Calculations on Ba2O9SrZr3 (Cmmm, No. 65) with r2SCAN yield an electron band mass of 0.52 m_e.

Calculations on Ge3Si3N8 (C2) (+2.4% uniaxial strain along [001], other dimensions held) with LDA yield an electron band mass of 0.37 m_e.

With PBE+D3, we obtain for Mg3N2O8 (P21/c, No. 14) (-2% uniaxial strain along [001]) an electron band mass of 0.50 m_e.

With PBE, we obtain for LuYAl2O6 (R32) (-2% biaxial strain in the (0001) plane) an electron band mass of 1.09 m_e.

Calculations on tungsten triselenide (P-421m, No. 113) with PBE yield an electron band mass of 3.50 m_e.

With AM05, we obtain for HfO6Sr2Ti (P4/mmm, No. 123) (remark: doubtful) an electron band mass of 0.64 m_e.

With PBE, we obtain for C6GeSi5 (P3m1, No. 156) (at 4 GPa) (remark: doubtful: the differences between the cells may be largely numerical noise or rounding) an electron band mass of 0.44 m_e.

Calculations on Al2Ga3InN6 (P3m1, No. 156) with PBEsol yield an electron band mass of 0.20 m_e.